{"formula": "Nb3Sb/α-Ga2O3(11-20) Schottky junction", "xc": "r2SCAN", "interface energy per unit area [J m⁻²]": -1.69}
{"formula": "MoSi2/Si(001) Schottky junction, with N segregation", "xc": "r2SCAN", "interface energy per unit area [J m⁻²]": 1.50}
{"formula": "TiH2/GaN(10-10) Schottky junction", "xc": "r2SCAN", "interface energy per unit area [J m⁻²]": -0.53}
{"formula": "Tm/GaP(110) Schottky junction", "xc": "r2SCAN", "interface energy per unit area [J m⁻²]": -2.66}
{"formula": "InBi/AlSb(001) Schottky junction", "xc": "r2SCAN", "interface energy per unit area [J m⁻²]": 0.30}
{"formula": "Mg2Y on 6H-SiC(0001)", "xc": "r2SCAN", "interface energy per unit area [J m⁻²]": 0.91}
{"formula": "Os/β-Ga2O3(100) Schottky junction", "xc": "r2SCAN", "interface energy per unit area [J m⁻²]": 3.62}
{"formula": "Be5Au/diamond(110) Schottky junction", "xc": "r2SCAN", "interface energy per unit area [J m⁻²]": 3.59}
{"formula": "RhSi/Si(001) Schottky junction, with Pt segregation", "xc": "r2SCAN", "interface energy per unit area [J m⁻²]": 0.99}
{"formula": "MgIr2 on 4H-SiC(000-1)", "xc": "r2SCAN", "interface energy per unit area [J m⁻²]": 0.88}
{"formula": "Cu/GaP(001) Schottky junction", "xc": "r2SCAN", "interface energy per unit area [J m⁻²]": 1.20}
{"formula": "ScNiSi/Ge(001) Schottky junction", "xc": "r2SCAN", "interface energy per unit area [J m⁻²]": 0.61}